First-principles data

Q: What does GGA-PBEsol give for hexagonal BaCa (space group P6_3/mmc)?
A: The phonon contribution to the basal-plane electrical resistivity at 300 K is 47.83 μΩ cm, the phonon-induced electrical resistivity in the c direction at 300 K is 44.46 μΩ cm, the electron-phonon coupling constant λ is 0.231 and the average distance an electron travels between collisions at 300 K is 6.405 nm.

Task: estimate the OFR2 result for NbNiSn (space group F-43m) (at 1.5 GPa).
Answer: electronic DOS in a window of about ±0.2 eV centered on the Fermi energy 1.221 states/eV per atom and mean Fermi speed 2.286 10⁵ m/s

Task: estimate the HSEsol result for Ni2Al3 (space group P63/mmc) (on the lattice of Ni2Si3).
Answer: calculated bandgap 0.0 eV

Q: What does SCAN give for rhombohedral Sc2ZnAl3 (space group R-3m)?
A: The electronic DOS in a window of about ±0.2 eV centered on the Fermi energy is 0.658 states/eV per atom.

Q: What does r2SCAN+SOC give for V5Cu (space group Cmmm)?
A: The average volume per atom is 13 Å3/atom.

Task: estimate the PET-OMAD-S (machine-learned potential) result for tetragonal SrPtAl2Si (space group I4mm) (remark: without LO-TO splitting).
Answer: highest phonon wavenumber at q = 0 (without LO–TO splitting) 335 cm⁻¹

Task: estimate the MACE-MPA-0 (machine-learned potential) result for tetragonal SrInN (space group P4/nmm).
Answer: frequency of the lowest Γ-point optical mode (negative values denote imaginary frequencies) 60.66 cm⁻¹

Task: estimate the PET-MAD-S 1.6 (machine-learned potential) result for tetragonal InGaSb2 (space group P-4m2) (+3.6% shear deformation between [110] and [001]).
Answer: frequency of the lowest Γ-point optical mode (negative values denote imaginary frequencies) 38.81 cm⁻¹

Q: What does GGA-PBEsol give for orthorhombic Ba2La2AsP (space group Imma)?
A: The frequency of the lowest Γ-point optical mode (negative values denote imaginary frequencies) is -69.89 cm⁻¹.

Q: What does r²SCAN give for ZrCo2P2 (space group P-3m1) (at 4.5 GPa)?
A: The average volume per atom is 14 Å3/atom.

Task: estimate the SevenNet-l3i5 (machine-learned potential) result for monoclinic Mg2OS (space group Cm) (remark: without LO-TO splitting).
Answer: highest phonon wavenumber at q = 0 (without LO–TO splitting) 489 cm⁻¹

Task: estimate the SevenNet-0 (machine-learned potential) result for HfPt8 (space group I4/mmm).
Answer: bulk modulus B 226 GPa

Q: What does r²SCAN give for orthorhombic GaAl4As4Sb (space group Imm2) (remark: without LO-TO splitting)?
A: The highest phonon wavenumber at q = 0 (without LO–TO splitting) is 382 cm⁻¹.

Task: estimate the GGA-PBEsol result for LaCuAlSi2 (space group I-4m2) (remark: without LO-TO splitting).
Answer: highest phonon wavenumber at q = 0 (without LO–TO splitting) 378 cm⁻¹

Q: What does HSE give for orthorhombic AgPdIn2Bi2 (space group F222)?
A: The frequency of the lowest Γ-point optical mode (negative values denote imaginary frequencies) is 41.90 cm⁻¹.

Q: What does HSE give for Pb2AsI (space group R3m) (on the lattice of Ca2AsI)?
A: The electronic DOS in a window of about ±0.2 eV centered on the Fermi energy is 0.022 states/eV per atom.

Task: estimate the PET-OMAD-S (machine-learned potential) result for cubic LaSn3P4 (space group Pm-3m).
Answer: ΔHf -0.3 eV atom⁻¹

Task: estimate the GGA-PBEsol result for La3AgO6 (space group P2/m).
Answer: calculated minimum direct band gap 1.280 eV

Task: estimate the GGA-PBEsol result for monoclinic LaAuS3 (space group P2_1/m).
Answer: directionally averaged hole effective mass (harmonic mean) 1.082 m_0, polycrystalline shear modulus in the Voigt-Reuss-Hill approximation 13.48 GPa, Young's modulus E in the Hill approximation 37.00 GPa, largest normal-mode wavenumber at the simulation cell's Brillouin-zone center 347.8 cm⁻¹, Poisson's ratio from the Hill-averaged bulk and shear moduli 0.372 and aggregate compressional wave velocity VP 3.346 km s⁻¹

Task: estimate the r²SCAN result for Co10TiAl (space group Imm2) (remark: doubtful).
Answer: ΔHf -0.1 eV atom⁻¹

Q: What does AM05 give for cubic TiNiCuAl (space group F-43m)?
A: The electronic DOS in a window of about ±0.2 eV centered on the Fermi energy is 0.513 states/eV per atom and the mean Fermi speed is 3.112 10⁵ m/s.

Q: What does vdW-DF2 give for tetragonal Zn2Cd3Te5 (space group I-4m2) (remark: without LO-TO splitting)?
A: The highest phonon wavenumber at q = 0 (without LO–TO splitting) is 170 cm⁻¹.

Task: estimate the r²SCAN result for trigonal Na6OSe2 (space group P-3m1) (at the lattice parameters of Na6OTe2) (remark: without LO-TO splitting).
Answer: highest phonon wavenumber at q = 0 (without LO–TO splitting) 353 cm⁻¹

Q: What does MACE-MPA-0+D3(BJ) (machine-learned potential) give for monoclinic Hf2TiSe4S2 (space group C2/m)?
A: The polycrystalline shear modulus in the Voigt-Reuss-Hill approximation is 29.46 GPa, the Young's modulus E in the Hill approximation is 71.90 GPa, the largest normal-mode wavenumber at the simulation cell's Brillouin-zone center is 314.8 cm⁻¹ and the Poisson's ratio from the Hill-averaged bulk and shear moduli is 0.220.

Task: estimate the DD-RSH-CAM result for rhombohedral SrPbCl4 (space group R-3m) (1/1 SL).
Answer: calculated bandgap 6.4 eV

Task: estimate the HSE result for hexagonal NiPd5 (space group P-62m).
Answer: magnetic moment 0.5 μB per atom

Task: estimate the MACE-MPA-0 (machine-learned potential) result for cubic Ga3AlN4 (space group P-43m).
Answer: average volume per atom 11 Å3/atom

Q: What does PBEsol+SOC give for Ce3FeN (space group Pm-3m) (remark: not the ground state)?
A: The electronic DOS in a window of about ±0.2 eV centered on the Fermi energy is 2.652 states/eV per atom, the largest single-site spin moment (m_max) is 2.677 Bohr magnetons and the maximum absolute site-resolved orbital moment m_orb is 0.187 Bohr magnetons.

Task: estimate the r²SCAN result for α-Mg2C3 (ε_biax = -3.6% in the (001) plane).
Answer: ε(0) 10

Task: estimate the RPA@r2SCAN result for fluorite-type HgF2.
Answer: ΔHf -1.5 eV atom⁻¹
In experiments on it, the formation enthalpy is -422.6 kJ/mol (cubic, 298 K).

Task: estimate the rVV10 result for hexagonal CrNiP (space group P-62m).
Answer: average volume per atom 12 Å3/atom

Task: estimate the MACE-MPA-0 (machine-learned potential) result for Ag2ZnSiS2Te2 (space group Fmm2).
Answer: polycrystalline shear modulus in the Voigt-Reuss-Hill approximation 11.64 GPa, Young's modulus E in the Hill approximation 32.13 GPa, largest normal-mode wavenumber at the simulation cell's Brillouin-zone center 403.1 cm⁻¹, Poisson's ratio from the Hill-averaged bulk and shear moduli 0.380, aggregate compressional wave velocity VP 3.452 km s⁻¹ and polycrystalline transverse sound velocity 1.520 km s⁻¹